Simulation summary

crystal; case; functional; remark; result
reaction NiCp(NO)* → Ni(NO)* + (Cp)* on Si-terminated NiSi2(111) precovered with 2.6 N(CH3)2 per nm²; 1.15 nm² cell; rev-vdW-DF2; -; "length of the breaking Ni-C bond in the transition state 2.15 Å; abs(ν_imag) at the TS, rigid slab 63 1/cm; Q_ads^TS (Bader, net) -1.29 e; ZPVE correction to the forward barrier height -0.02 eV"
reaction Ni(CH2CHCH2)(Cp)* + H* → Ni(CH2CHCH2)* + CpH* on Ni/Si-terminated NiSi(111) precovered with 2.6 H per nm²; 1.16 nm² cell; rev-vdW-DF2; "the layer rearranges into a higher form than its reference, and a lower one may exist; DFT didn't follow the whole path"; "length of the breaking Ni-C bond in the transition state 2.06 Å; d(C–H) at the transition state for the incipient bond 3.07 Å; abs(ν_imag) at the TS, rigid slab 107 1/cm; Q_ads^TS (Bader, net) -1.07 e; ZPVE correction to the forward barrier height -0.07 eV"